Calculated properties

ωB97M-V/C-PCM//B3LYP-D4 gives HF attack in water that cleaves the Si–N bond at the SiF-NH corner of a Si4(NH)6 cage (a model of silicon nitride with the other corners H-capped) (with 3 extra explicit water molecules and 1 M etchant, via an associative route) (remark: this method missed its lab check; ωB97M-V's Si-N barriers are far below those from measured etch rates) an overall free-energy barrier ΔG‡ (25 °C, largest climb from the reactants or any earlier minimum) of 41.0 kJ mol⁻¹ and a log₁₀(k_TST/s⁻¹) per bond (25 °C, [etchant] = 1 M) of 5.6.
r²SCAN-D4/SMD//B3LYP-D4 gives aqueous-phase scission of the germanium–silicon bond in Ge(OH)2F-SiH3 (a molecular model for SiGe) by the HF2⁻ ion (with 3 extra explicit water molecules and 1 M etchant, via an associative route) (remark: this method missed its lab check; B3LYP-D4 and ωB97M-V disagree, so the saddle may be misplaced; ωB97M-V's barriers for Ge and SiGe are far above those from measured etch rates) an overall free-energy barrier ΔG‡ (25 °C, largest climb from the reactants or any earlier minimum) of 145.0 kJ mol⁻¹ and a log₁₀(k_TST/s⁻¹) per bond (25 °C, [etchant] = 1 M) of -12.6.
LC-ωPBE-D3(BJ)/SMD//B3LYP-D4 predicts that the aqueous cleavage of the Ga-O bond of Ga(OH)F(H2O)-OGa(OH)2(H2O) (a cluster model of Ga2O3) by HF2⁻ (3 further explicit waters, etchant at 1 mol/L, a path on which the metal first binds the new group) (remark: this method missed its lab check; the metal has fewer neighbors than in many solids, so may react far more easily than its film; the metal may hold too few waters; ωB97M-V's barriers on metals are below measured ones; forms with a further bridge, which can be much lower, were left out) has an overall free-energy barrier ΔG‡ (25 °C, largest climb from the reactants or any earlier minimum) of 35.9 kJ mol⁻¹ and a log₁₀(k_TST/s⁻¹) per bond (25 °C, [etchant] = 1 M) of 6.5.
PBE0-D3(BJ)/SMD//B3LYP-D4 gives the Si–H bond-breaking reaction of Si(OSiH3)2(SiH3)–H, a cluster model for native SiO_x on Si, with HF2⁻(aq) (with 3 extra explicit water molecules and 1 M etchant, via an associative route) (remark: this method missed its lab check; a lower path may exist) an overall free-energy barrier ΔG‡ (25 °C, largest climb from the reactants or any earlier minimum) of 107.0 kJ mol⁻¹ and a log₁₀(k_TST/s⁻¹) per bond (25 °C, [etchant] = 1 M) of -5.9.
r²SCAN-D4/SMD//B3LYP-D4 predicts that the aqueous cleavage of the Si-C bond of Si(OH)3-C(SiH3)3 (a cluster model of SiC or SiCO) by OH⁻ (3 further explicit waters, etchant at 1 mol/L, associative path) (remark: this method missed its lab check) has an overall free-energy barrier ΔG‡ (25 °C, largest climb from the reactants or any earlier minimum) of 65.9 kJ mol⁻¹ and a log₁₀(k_TST/s⁻¹) per bond (25 °C, [etchant] = 1 M) of 1.3.
ωB97M-V/C-PCM//B3LYP-D4 gives the aqueous-phase reaction of HF, aided by H3O⁺, with the silicon nitride model compound SiF3-NHSiH3 to break the Si–N bond (with 3 extra water molecules treated explicitly, 1 mol L⁻¹ preassembled etchant, via an associative pathway) (remark: this method missed its lab check; rough, as its top isn't a saddle; ωB97M-V's Si-N barriers are far below those from measured etch rates) an overall free-energy barrier ΔG‡ (25 °C, largest climb from the reactants or any earlier minimum, even an off-pathway one) of 51.9 kJ mol⁻¹ and a log10 of the per-bond transition state theory rate in s⁻¹ at 25 °C with 1 M preformed etchant complex of 3.7.
LC-ωPBE-D3(BJ)/SMD//B3LYP-D4 gives the cleavage of the Si–N bond of the silicon nitride cluster model SiF3-N(SiH3)2 by HF in aqueous solution (with 3 extra explicit water molecules and 1 M etchant, via an associative route) (remark: this method missed its lab check; ωB97M-V's Si-N barriers are far below those from measured etch rates) an overall free-energy barrier ΔG‡ (25 °C, largest climb from the reactants or any earlier minimum) of 35.6 kJ mol⁻¹ and a log₁₀(k_TST/s⁻¹) per bond (25 °C, [etchant] = 1 M) of 6.6.
ωB97M-V/SMD//B3LYP-D4 predicts that Si-H bond cleavage in Si(GeH3)F2-H (SiGe cluster model) by aqueous OH⁻ (3 additional explicit waters, etchant concentration 1 mol/L, associative mechanism, alternative to the lowest-energy path located) (remark: this method missed its lab check; rough, as a constrained structure stands in for a saddle) has an overall free-energy barrier ΔG‡ (25 °C, largest climb from the reactants or any earlier minimum) of 88.0 kJ mol⁻¹.
ωB97M-V/SMD//B3LYP-D4 predicts that the aqueous cleavage of the In-N bond of In(OH)2(H2O)-NH2 (a cluster model of InN) by HCl (3 further explicit waters, etchant at 1 mol/L, its parts already together, a path on which the metal first binds the new group) (remark: this method missed its lab check; the metal has fewer neighbors than in many solids, so may react far more easily than its film; the metal may hold too few waters; ωB97M-V's barriers on metals are below measured ones) has an overall free-energy barrier ΔG‡ (25 °C, largest climb from the reactants or any earlier minimum) of 47.8 kJ mol⁻¹ and a log10 of the per-bond transition state theory rate in s⁻¹ at 25 °C with 1 M preformed etchant complex of 4.4.
PBE0-D3(BJ)/SMD//B3LYP-D4 gives the cleavage of the Si–N bond of the silicon nitride cluster model Si(OH)3-NHSiH3 by NH3 in aqueous solution (with 3 extra explicit water molecules and 1 M etchant, via an associative route) (remark: this method missed its lab check; ωB97M-V's Si-N barriers are far below those from measured etch rates) an overall free-energy barrier ΔG‡ (25 °C, largest climb from the reactants or any earlier minimum) of 89.7 kJ mol⁻¹ and a log₁₀(k_TST/s⁻¹) per bond (25 °C, [etchant] = 1 M) of -2.9.
ωB97M-V/SMD//B3LYP-D4 gives Ge–H bond rupture in aqueous medium with F⁻ as the etching species (SiGe represented by the cluster GeH(SiH3)F–H) (with 3 extra explicit water molecules and 1 M etchant, via an associative route) (remark: this method missed its lab check; ωB97M-V's barriers for Ge and SiGe are far above those from measured etch rates) an overall free-energy barrier ΔG‡ (25 °C, largest climb from the reactants or any earlier minimum) of 146.0 kJ mol⁻¹, a log₁₀(k_TST/s⁻¹) per bond (25 °C, [etchant] = 1 M) of -12.8 and a common logarithm of the per-bond second-order rate constant k_2 in L mol⁻¹ s⁻¹ (Eyring theory, 25 °C, infinite dilution) of -12.8.
PBE0-D3(BJ)/SMD//B3LYP-D4 gives the aqueous cleavage of the Si-H bond of SiH(SiH3)2-H (a cluster model of silicon) by HO2⁻ (keeping its O-O bond) (with 3 extra explicit water molecules and 1 M etchant, via an associative route) (remark: this method missed its lab check) an overall free-energy barrier ΔG‡ (25 °C, largest climb from the reactants or any earlier minimum) of 65.6 kJ mol⁻¹ and a log₁₀(k_TST/s⁻¹) per bond (25 °C, [etchant] = 1 M) of 1.3.
ωB97M-V/C-PCM//B3LYP-D4 predicts that the aqueous cleavage of the Ge-Si bond of GeH(SiH3)F-SiH3 (a cluster model of SiGe) by F⁻ (3 further explicit waters, etchant at 1 mol/L, associative path) (remark: this method missed its lab check; ωB97M-V's barriers for Ge and SiGe are far above those from measured etch rates) has an overall free-energy barrier ΔG‡ (25 °C, largest climb from the reactants or any earlier minimum) of 136.2 kJ mol⁻¹ and a log₁₀(k_TST/s⁻¹) per bond (25 °C, [etchant] = 1 M) of -11.1.
r²SCAN-D4/SMD//B3LYP-D4 predicts that bond-breaking attack by two HF on the Si–C bond of the low-k SiOCH model cluster Si(OH)3–CH3 in water (with 3 extra water molecules treated explicitly, 1 mol L⁻¹ preassembled etchant, via an associative pathway) (remark: this method missed its lab check) has an overall free-energy barrier ΔG‡ (25 °C, largest climb from the reactants or any earlier minimum) of 146.9 kJ mol⁻¹ and a log10 of the per-bond transition state theory rate in s⁻¹ at 25 °C with 1 M preformed etchant complex of -12.9.
DLPNO-CCSD(T)/CBS//B3LYP-D4 plus ωB97M-V/SMD solvation predicts that the aqueous cleavage of the Si-N bond of Si(NH2)2-NH in the ring Si(NH2)2NH(SiH2NH) (a cluster model of silicon nitride) by water (+3 explicit H2O, pure H2O, associative, not the lowest path found) (remark: this method missed its lab check; ωB97M-V's Si-N barriers are far below those from measured etch rates) has an overall free-energy barrier ΔG‡ (25 °C, largest climb from the reactants or any earlier minimum) of 81.8 kJ mol⁻¹.
r²SCAN-D4/SMD//B3LYP-D4 gives the aqueous cleavage of the Si-N bond of SiF2-NH in the ring SiF2NH(SiH2NH)2 (a cluster model of silicon nitride) by HF with H3O⁺ (with 3 extra water molecules treated explicitly, 1 mol L⁻¹ preassembled etchant, via an associative pathway) (remark: this method missed its lab check; rough, as its top isn't a saddle; ωB97M-V's Si-N barriers are far below those from measured etch rates) an overall free-energy barrier ΔG‡ (25 °C, largest climb from the reactants or any earlier minimum) of 31.5 kJ mol⁻¹ and a log10 of the per-bond transition state theory rate in s⁻¹ at 25 °C with 1 M preformed etchant complex of 7.3.